Computed values

| Compound | System | Method | Remark | Result |
|---|---|---|---|---|
| reaction SiF$_{3}$-OSn(OH)$_{3}$ + H$_{3}$PO$_{4}$ (aqueous Si–O cleavage, Sn silicate cluster model) | with 3 extra explicit water molecules and 1 M etchant, via an associative route | ωB97M-V/SMD//B3LYP-D4 | this method missed its lab check; includes the metal's uptake of water; the metal may hold too few waters; forms with a further bridge, which can be much lower, were left out | ΔG of the reactant complex vs. separated reactants (25 °C) -51.3 kJ mol⁻¹; G$_{rel}$ of the 1st TS (forming Si–O bond, 25 °C, zero at separated reactants) -19.9 kJ mol⁻¹; relative free energy ΔG of the adduct IM1 at 25 °C (separated reactants taken as zero) -49.8 kJ mol⁻¹; free energy of the second transition state (2 hydrogen transfers) with respect to the isolated reactants at 25 °C -16.2 kJ mol⁻¹; relative Gibbs energy of the adduct INT2 (25 °C, separated reactants as zero) -31.2 kJ mol⁻¹; ΔG‡ for Si-O bond formation via TS3 measured from the separated reactants at 25 °C -21.1 kJ mol⁻¹ |
| reaction SiF$_{3}$-OHf(OH)$_{3}$ + H$_{3}$PO$_{4}$ (aqueous Si–O cleavage, Hf silicate cluster model) | with 3 extra explicit water molecules and 1 M etchant, via an associative route | r2SCAN-D4/SMD//B3LYP-D4 | this method missed its lab check; includes the metal's uptake of water; the metal may hold too few waters; forms with a further bridge, which can be much lower, were left out | ΔG of the reactant complex vs. separated reactants (25 °C) -63.1 kJ mol⁻¹; G$_{rel}$ of the 1st TS (forming Si–O bond, 25 °C, zero at separated reactants) -31.8 kJ mol⁻¹; relative free energy ΔG of the adduct IM1 at 25 °C (separated reactants taken as zero) -60.1 kJ mol⁻¹; Gibbs energy ΔG of transition state 2 (transfer of hydrogen) relative to the infinitely separated reactants at 25 °C -24.7 kJ mol⁻¹; relative Gibbs energy of the adduct INT2 (25 °C, separated reactants as zero) -38.0 kJ mol⁻¹; free energy of the third transition state (Si-O bond breaking) with respect to the isolated reactants at 25 °C -5.6 kJ mol⁻¹ |
| oxidation of the Ge–Si bond in GeH$_{2}$(OH)-SiH$_{3}$ (a cluster model of SiGe) by aqueous H$_{2}$O$_{2}$ in the presence of HF | multi-step oxidation pathway, 3 extra explicit waters, 1 mol L⁻¹ pre-associated etchant | PBE0-D3(BJ)/SMD//B3LYP-D4 | this method missed its lab check | ΔG of the reactant complex vs. separated reactants (25 °C) 11.6 kJ mol⁻¹; Gibbs energy change on forming the intermediate (bond not yet broken) from the isolated reactants at 25 °C 26.2 kJ mol⁻¹; Gibbs energy of the second transition state relative to the separated reactants (Ge-O forms, Si-O forms, Ge-Si breaks, O-O breaks and 2 H transfers, 25 °C) 79.7 kJ/mol; G(product complex) − G(separated reactants) at 25 °C -423.6 kJ mol⁻¹ |
| the aqueous cleavage of the Si-Si bond of SiH(SiH3)(OH)-SiH3 (a cluster model of silicon) by water (helped by NH3) | 3 further explicit waters, etchant at 1 mol/L, associative path | ωB97M-V/SMD//B3LYP-D4 | this method missed its lab check | ΔG of the reactant complex vs. separated reactants (25 °C) 20.1 kJ mol⁻¹; ΔG at 25 °C from the separated reactants to the first transition state (Si–O bond formation with hydrogen transfer) 46.4 kJ mol⁻¹; relative free energy ΔG of the adduct IM1 at 25 °C (separated reactants taken as zero) 40.8 kJ mol⁻¹; Gibbs free energy of TS2 (Si–Si bond cleavage) relative to the separated reactants at 25 °C 51.8 kJ mol⁻¹; relative Gibbs energy ΔG of INT2 (bond cleaved, incoming group bound to the central atom, 25 °C, separated reactants as zero) 32.9 kJ mol⁻¹; ΔG(TS3, H transfer) vs. separated reactants at 25 °C 38.4 kJ mol⁻¹ |
| breaking of the silicon-silicon bond in Si(SiH$_{3}$)F$_{2}$-SiH$_{3}$ (a molecular model of silicon) by the HF$_{2}$⁻ ion in water | with 2 extra explicit water molecules and 1 M etchant, via an associative route | r2SCAN-D4/SMD//B3LYP-D4 | this method missed its lab check | ΔG of the reactant complex vs. separated reactants (25 °C) 19.7 kJ mol⁻¹; relative free energy ΔG of the adduct IM1 at 25 °C (separated reactants taken as zero) -1.8 kJ mol⁻¹; Gibbs free energy of TS2 (Si–Si bond cleavage) relative to the separated reactants at 25 °C 55.8 kJ mol⁻¹; relative Gibbs energy ΔG of INT2 (bond cleaved, incoming group bound to the central atom, 25 °C, separated reactants as zero) 51.0 kJ mol⁻¹; G(product complex) − G(separated reactants) at 25 °C -132.6 kJ mol⁻¹ |
| aqueous reaction Si(NHSiH$_{3}$)$_{3}$-NH$_{2}$ + H$_{3}$PO$_{4}$ + H$_{3}$O⁺ (Si–N cleavage, silicon nitride cluster model) | 3 more waters included explicitly, 1 mol dm⁻³ etchant with its components already associated, proceeds associatively | ωB97M-V/SMD//B3LYP-D4 | this method missed its lab check | ΔG of the reactant complex vs. separated reactants (25 °C) -11.0 kJ mol⁻¹; G$_{rel}$ of the 1st TS (forming Si–O bond, 25 °C, zero at separated reactants) -2.0 kJ mol⁻¹; relative free energy ΔG of the adduct IM1 at 25 °C (separated reactants taken as zero) -12.8 kJ mol⁻¹; Gibbs energy ΔG of transition state 2 (transfer of hydrogen) relative to the infinitely separated reactants at 25 °C -12.7 kJ mol⁻¹; relative Gibbs energy of the adduct INT2 (25 °C, separated reactants as zero) -43.6 kJ mol⁻¹; free energy of the third transition state (Si-N bond breaking) with respect to the isolated reactants at 25 °C -27.3 kJ mol⁻¹ |
| oxidation of the In–As bond in the InAs cluster model In(OH)$_{2}$(H$_{2}$O)-AsH$_{2}$ by H$_{2}$O$_{2}$ in aqueous solution | 2 additional explicit water molecules, 1 M etchant, stepwise oxidation | r2SCAN-D4/SMD//B3LYP-D4 | this method missed its lab check; includes the metal's uptake of water; the metal may hold too few waters | ΔG of the reactant complex vs. separated reactants (25 °C) -23.9 kJ mol⁻¹; ΔG at 25 °C from the separated reactants to the first transition state (In–O bond formation with hydrogen transfer) 11.9 kJ mol⁻¹; ΔG of the intermediate vs. separated reactants (bond intact, new ligand other than H2O on the metal, 25 °C) -20.7 kJ mol⁻¹; G(TS2) − G(separated reactants) at 25 °C (TS2: As–O formation, In–As and O–O cleavage, H transfer) 49.4 kJ mol⁻¹; G(product complex) − G(separated reactants) at 25 °C -273.2 kJ mol⁻¹ |
| aqueous cleavage of the Sn-O bond of Sn(CH3)(OH)2-OSn(OH)2CH3 (a cluster model of a tin-oxo resist) by HO2⁻ (keeping its O-O bond) | 3 additional explicit water molecules, 1 M etchant, pathway in which the metal first binds the incoming group | ωB97M-V/SMD//B3LYP-D4 | this method missed its lab check; includes the metal's uptake of water; the metal may hold too few waters; forms with a further bridge, which can be much lower, were left out | ΔG of the reactant complex vs. separated reactants (25 °C) -57.9 kJ mol⁻¹; G$_{rel}$ of the 1st TS (Sn–O formation with 2-fold H transfer, 25 °C, separated reactants as reference) -23.0 kJ mol⁻¹; ΔG of the intermediate vs. separated reactants (bond intact, new ligand other than H2O on the metal, 25 °C) -48.9 kJ mol⁻¹; ΔG‡(TS2) with respect to the separated reactants for Sn–O bond scission at 25 °C -26.9 kJ mol⁻¹; G(product complex) − G(separated reactants) at 25 °C -29.0 kJ mol⁻¹ |
| aqueous reaction In(OH)$_{2}$(H$_{2}$O)-OSi(OH)$_{3}$ + F⁻ (In–O cleavage, In silicate cluster model) | 3 additional explicit water molecules, 1 M etchant, pathway in which the metal first binds the incoming group | ωB97M-V/SMD//B3LYP-D4 | this method missed its lab check; includes the metal's uptake of water; the metal may hold too few waters; forms with a further bridge, which can be much lower, were left out | ΔG of the reactant complex vs. separated reactants (25 °C) -22.0 kJ mol⁻¹; G$_{rel}$ of the 1st TS (forming In–F bond, 25 °C, zero at separated reactants) -8.4 kJ mol⁻¹; free energy of the second transition state (2 hydrogen transfers) with respect to the isolated reactants at 25 °C -2.8 kJ mol⁻¹; free energy of the third transition state (In-O bond breaking) with respect to the isolated reactants at 25 °C -5.9 kJ mol⁻¹ |
| the aqueous cleavage of the Ti-N bond of Ti(OH)3-NHTi(OH)3 (a cluster model of the oxidised surface of a nitride of Ti) by acid hydrolysis with H3O⁺ | 3 further explicit waters, etchant at 1 mol/L, hydrolysis | ωB97M-V/C-PCM//B3LYP-D4 | this method missed its lab check; includes the metal's uptake of water; the metal may hold too few waters; forms with a further bridge, which can be much lower, were left out | ΔG of the reactant complex vs. separated reactants (25 °C) -59.5 kJ mol⁻¹; G(product complex) − G(separated reactants) at 25 °C -129.3 kJ mol⁻¹ |
| aqueous SiH$_{3}$-H + NH$_{2}$O⁻ reaction (Si-H bond broken) | with 3 extra explicit water molecules and 1 M etchant, via an associative route | ωB97M-V/SMD//B3LYP-D4 | this method missed its lab check | ΔG of the reactant complex vs. separated reactants (25 °C) 25.3 kJ mol⁻¹; ΔG at 25 °C from the separated reactants to the first transition state (Si–O bond formation with hydrogen transfer) 39.1 kJ mol⁻¹; G(adduct intermediate) − G(separated reactants) at 25 °C 5.9 kJ mol⁻¹; Gibbs free energy of TS2 (Si–H bond cleavage with H transfer) relative to the separated reactants at 25 °C 68.2 kJ mol⁻¹; G(product complex) − G(separated reactants) at 25 °C -66.2 kJ mol⁻¹ |
| reaction SiH$_{3}$-H + HF$_{2}$⁻ in water with NH$_{4}$⁺, breaking the Si-H bond | 3 more waters included explicitly, 1 mol dm⁻³ etchant with its components already associated, proceeds associatively | ωB97M-V/SMD//B3LYP-D4 | this method missed its lab check | ΔG of the reactant complex vs. separated reactants (25 °C) 24.0 kJ mol⁻¹; G$_{rel}$ of the 1st TS (Si–F formation with 2-fold H transfer, 25 °C, separated reactants as reference) 71.2 kJ mol⁻¹; G(adduct intermediate) − G(separated reactants) at 25 °C 63.6 kJ mol⁻¹; Gibbs free energy of TS2 (Si–H bond cleavage with H transfer) relative to the separated reactants at 25 °C 71.8 kJ mol⁻¹; G(product complex) − G(separated reactants) at 25 °C -59.2 kJ mol⁻¹ |
| aqueous reaction Hf(OSiH$_{3}$)$_{2}$(OH)-OSiH$_{3}$ + F⁻ (Hf–O cleavage, Hf silicate cluster model) | 3 additional explicit water molecules, 1 M etchant, pathway in which the metal first binds the incoming group | r2SCAN-D4/SMD//B3LYP-D4 | this method missed its lab check; includes the metal's uptake of water; the metal may hold too few waters; forms with a further bridge, which can be much lower, were left out | ΔG of the reactant complex vs. separated reactants (25 °C) -40.7 kJ mol⁻¹; G$_{rel}$ of the 1st TS (forming Hf–F bond, 25 °C, zero at separated reactants) -6.2 kJ mol⁻¹; ΔG for forming the first intermediate, with the bond unbroken and a new non-water ligand on the metal, from the separate reactants at 25 °C -73.1 kJ mol⁻¹; free energy of the second transition state (2 hydrogen transfers) with respect to the isolated reactants at 25 °C -44.6 kJ mol⁻¹; ΔG of the second intermediate vs. separated reactants (bond intact, new ligand other than H2O on the metal, 25 °C) -41.6 kJ mol⁻¹; free energy of the third transition state (Hf-O bond breaking) with respect to the isolated reactants at 25 °C -13.0 kJ mol⁻¹ |
| cleavage of the SiH(OH)-Si back bond (the Si-Si bond) by aqueous HF and H$_{3}$O⁺ on an edge of a ten-atom Si cluster capped with H, representing a Si(100) face | 3 more waters included explicitly, 1 mol dm⁻³ etchant with its components already associated, proceeds associatively | ωB97M-V/SMD//B3LYP-D4 | this method missed its lab check | ΔG of the reactant complex vs. separated reactants (25 °C) 19.2 kJ mol⁻¹; ΔG at 25 °C from the separated reactants to the first transition state (Si–F bond formation with hydrogen transfer) 71.3 kJ mol⁻¹; G(adduct intermediate) − G(separated reactants) at 25 °C 66.2 kJ mol⁻¹; Gibbs free energy of TS2 (Si–Si cleavage with 2 H transfers) relative to the separated reactants at 25 °C 94.4 kJ mol⁻¹; G(product complex) − G(separated reactants) at 25 °C -76.1 kJ mol⁻¹ |
| Sn-O hydrolysis step in acidic wet etching of SnO$_{2}$ (modeled by the SnF$_{3}$-OSn(OH)$_{3}$ cluster) with aqueous H$_{3}$O⁺ | microsolvated by 3 additional H2O, c(etchant) = 1 mol/L, bond hydrolysis | r2SCAN-D4/SMD//B3LYP-D4 | this method missed its lab check; includes the metal's uptake of water; the metal may hold too few waters; forms with a further bridge, which can be much lower, were left out | ΔG of the reactant complex vs. separated reactants (25 °C) -161.8 kJ mol⁻¹; TS ΔG relative to infinitely separated reactants, Sn-O cleavage and H transfer, 25 °C -98.3 kJ mol⁻¹; G(product complex) − G(separated reactants) at 25 °C -131.9 kJ mol⁻¹ |
| breaking of the Si-N bond by H$_{2}$PO$_{4}$⁻(aq) in SiN_x modeled as the cluster Si(NH$_{2}$)F$_{2}$-N(SiH$_{3}$)$_{2}$ | with 3 extra explicit water molecules and 1 M etchant, via an associative route | ωB97M-V/SMD//B3LYP-D4 | this method missed its lab check | ΔG of the reactant complex vs. separated reactants (25 °C) 21.8 kJ mol⁻¹; relative free energy ΔG of the adduct IM1 at 25 °C (separated reactants taken as zero) -2.8 kJ mol⁻¹; free energy of the second transition state (2 hydrogen transfers) with respect to the isolated reactants at 25 °C 9.2 kJ mol⁻¹; relative Gibbs energy of the adduct INT2 (25 °C, separated reactants as zero) -28.3 kJ mol⁻¹; ΔG‡ for Si-O bond formation via TS3 measured from the separated reactants at 25 °C -9.7 kJ mol⁻¹; relative free energy ΔG of the adduct INT3 at 25 °C with the separated reactants as reference -30.8 kJ mol⁻¹ |